Simulation summary

Formula  Symmetry  Functional  Shortest Lu–neighbor distance in the first coordination shell [Å]  Longest Lu–X distance (X = first-shell neighbor) [Å]
LuGa3O6  Cm  DFT (PBE)  2.128  2.247